A Cl atom (bonded to Ta) of intact adsorbed TaCl5 on bare AlN(10-10) (coverage 1.08 per nm²) was studied in r2SCAN ΔSCF on r2SCAN+rVV10 geometries (remark: its lab check passed, but had no case like this; partly dissociated, with a bond stretched by over 18%; at best metastable, as a reacted form is lower), where its Cl 2p3/2 BE (vs. E_vac of the adsorbate-free surface, one-point calibration to experiment) equals 203.21 eV.
The reaction Al-O + H2O → Al-OH + H-O of one molecule with one Al-O bond in LaAlO3 in non-crystalline form (at one 1.76 Å bond picked for a low transition state and for a low product, with the attacked Al bonded to 4 O, and the leaving O to 2 Al and 1 La at angles of 95° and 121° to the bond) was studied in r2SCAN+rVV10 (remark: a learned potential made the glass; other bonds change too; the energy may include a settling of the glass), where its ZPVE contribution to the reactant-complex energy (w.r.t. the infinitely separated molecule and glass) equals 0.09 eV.